Compound, Symmetry, System, Theory, Remark, Result
IrCo4, #87, -, PBEsol+DMFT, -, maximum long-time d-shell magnetic moment in the paramagnetic phase 0.668 μ_B; max. d-shell μ_inst 1.623 μ_B; quasiparticle mass renormalization 2.048
Mn3Co5Ni2, P4mm, -, PBEsol+DMFT, not the ground state, maximum long-time d-shell magnetic moment in the paramagnetic phase 2.220 μ_B; max. d-shell μ_inst 2.827 μ_B
CrFe2Al, P4/mmm, "(110) surface, 3.9 Å film", PBEsol+DMFT, -, maximum long-time d-shell magnetic moment in the paramagnetic phase 0.884 μ_B; max. d-shell μ_inst 2.175 μ_B; quasiparticle mass renormalization 2.136
Fe2AlB2, Cmmm, -, PBEsol+DMFT, -, maximum long-time d-shell magnetic moment in the paramagnetic phase 0.671 μ_B; max. d-shell μ_inst 1.765 μ_B
NbInS2, P-6m2, "(11-20) surface, 6.6 Å film", PBEsol+DMFT, -, maximum long-time d-shell magnetic moment in the paramagnetic phase 0.079 μ_B; max. d-shell μ_inst 1.676 μ_B; quasiparticle mass renormalization 1.064
Ti3CN2, P4/nmm, -, PBEsol+DMFT, -, maximum long-time d-shell magnetic moment in the paramagnetic phase 0.094 μ_B; max. d-shell μ_inst 1.471 μ_B; quasiparticle mass renormalization 1.159
Pd2PtNi5, #65, -, PBEsol+DMFT, -, maximum long-time d-shell magnetic moment in the paramagnetic phase 0.462 μ_B; max. d-shell μ_inst 1.054 μ_B; quasiparticle mass renormalization 2.276
TiMnIrGe, #216, "(110) surface plane, 8.4 Å thick layer", PBEsol+DMFT, -, maximum long-time d-shell magnetic moment in the paramagnetic phase 2.931 μ_B; max. d-shell μ_inst 3.222 μ_B